## trigonal Hf5K4O12 (No. 164), (10-12) face
DFT (r2SCAN) results
specific surface energy: 1.08 J/m2

## 2H-gallium monosulfide
DFT (r2SCAN) results
density: 3.74 g cm⁻³
ΔE vs. competing phases: -94 meV atom⁻¹
cohesion energy: 3.67 eV/atom
expt.: density 3.86 g/cm³ (hexagonal (lamellar))

## rhombohedral Au3K2CsSb2 (No. 166), (0001) face
r2SCAN+rVV10 results
specific surface energy: 0.33 J/m2

## cubic AsTe (No. 225)
PET-MAD, in a cluster expansion on structures that the potential relaxed and DFT didn't results
remark: from a poor fit and not scaled to DFT
antisite fraction at 1000 K (MLIP cluster expansion scaled to DFT): 50 %
ordering energy ΔE_ord (CE of a machine-learned interatomic potential, with scaling to DFT): -9 meV atom⁻¹